DFT results

* HgNaSc2Te4 (P4/mmm): PET-OMAD-S (machine-learned potential) lowest optical phonon at the zone centre (negative if imaginary) -35.88 cm⁻¹